Simulation summary

* Mo(NtBu)2(NMe2)2 adsorbed on amorphous Al2O3 with 7.2 OH per nm², undissociated, 0.45 molecules/nm²: r2SCAN+rVV10 (remark: one small patch, and a learned potential made the glass; the surface is metastable, as it has a lower form; at best metastable, as a reacted form is lower in r2SCAN+rVV10; a bond of the surface opens) shortest bond from adsorbate N to surface Al 2.03 Å, shortest hydrogen bond (O-H···N, from the surface's H to the acceptor) 1.87 Å, largest change in Mo-N bond length on adsorption 0.187 Å, largest change in C-N bond length on adsorption 0.045 Å, largest change in C-H bond length on adsorption 0.011 Å